Simulation summary

The 237Np nuclear gamma resonance (NGR) spectrum of Na2MgNpSe4 (space group #10) was studied in r2SCAN meta-GGA, where its isomer shift against NpAl2 (Np) equals -1 mm/s.